Calculated properties

DD-PBE0 gives H at an interstitial site in amorphous In-Ga-Zn oxide (In:Ga:Zn = 10:1:1 at. ratio) (averaged over sites, EF = CBM, ½H2 reference) (remark: a learned potential made the glass; not checked against measurements; some of its traps are shallow in r2SCAN, and may ionise in a larger cell) an E^f (q = -1) of 0.66 eV. transition-state theory on optB88-vdW//r2SCAN+rVV10 gives the reaction MoCp2H2 → MoH2(C5H5)* + C5H5* (MoCp2H2 = bis(cyclopentadienyl)dihydridomolybdenum) on clean Cu(111) surface (cell footprint 0.88 nm², gas pressure set to 10 Pa) (remark: r2SCAN+rVV10 missed its lab check on sticking probabilities; a higher saddle may lie on the way; the saddle covers only part of the step; with estimated vibrations) a log10 of the rate constant from the adsorbed state in s⁻¹ at 250 °C of 2.3. r2SCAN+rVV10 gives the reaction Ga* + 3 F* + 2 Ga(NMe2)3(g) → Ga vacancy + 3 GaF(NMe2)2(g) at a top Ga atom (originally bonded to 5 F) on GaF3(01-12) at its fivefold site (2.01 nm² cell) (remark: this method missed its lab check on which materials etch) a net reaction energy per atom removed of 4.06 eV. ωB97X-D3(BJ) gives the gas-phase reaction between SiCl(CH3)3 and SiCl2 yielding the insertion product CH3SiCl(CH3)SiCl2CH3 a Hirshfeld charge on the less positive Si at the reaction site in the product of 0.27 e and a Hirshfeld charge on the more positive Si at the reaction site in the product of 0.28 e.